DFT results

| Compound | Space group | System | Method | Remark | Result |
|---|---|---|---|---|---|
| potassium hexabromoosmate (K2OsBr6) | C2/m, no. 12 | (001) surface, 17.8 Å film | HSE12 | doubtful: it includes the strain energy of another functional's geometry | surface energy 0.1 J/m2 |
| Mg6Ir2Ag | P-3m1, no. 164 | (11-20) surface, 4.5 Å film | GGA-PBEsol | - | work function 3.4 eV |
| BaLaPd2Sb2 | P-3m1, no. 164 | - | GGA-PBEsol | - | elastic constant C33 83.04 GPa; elastic constant C44 28.80 GPa; Poisson's ratio (Hill average) 0.339; longitudinal speed of sound in a polycrystal 3.711 km/s; transverse speed of sound in a polycrystal 1.831 km/s; elastic Debye temperature 204.3 K |
| Fe2CoPt2Ni3 | P4mm, no. 99 | neutral point defect V_Fe (next to 8 Ni and 4 Pt), 32-atom cell | r²SCAN | - | density of states within about 0.4 eV of the Fermi level 0.665 states/eV per atom; spin polarisation near the Fermi level -51.18 %; net spin moment of the cell 41.08 μB; largest spin moment on one atom 3.300 μB |
| NbAu | Cmme, no. 67 | - | MS-PBEl | doubtful: it includes the strain energy of another functional's geometry | energy of formation -0.2 eV/atom |
| TaWCr2 | P4/mmm, no. 123 | - | HSE | - | density of states within about 0.4 eV of the Fermi level 0.506 states/eV per atom; shear modulus (Hill average) 105.9 GPa; Young's modulus (Hill average) 281.5 GPa; elastic constant C11 408.7 GPa; elastic constant C12 258.1 GPa; elastic constant C13 154.6 GPa |
| Ag2PdF4 | - | (010)-cut slab, about 9 Å thick (on the ordered crystal's own axes), with Br for the outermost F | GGA-PBEsol | - | ionization energy 5.6 eV |
| orthorhombic barium vanadium sulfide | - | (110) surface, 5.7 Å film | HISS | - | net moment 0.2 μB/atom |